Computed values

Ba2IrInN (P4/mmm)
functional: r2SCAN+rVV10
magnetic moment: 0.0 μB per atom

monoclinic Br3 F2 Tl4 (C2/m, #12)
functional: r2SCAN+rVV10
⟨V$_{Bader}$⟩(Tl): 28.0 Å^3
⟨V$_{Bader}$⟩(Br): 35.1 Å^3
⟨V$_{Bader}$⟩(F): 15.2 Å^3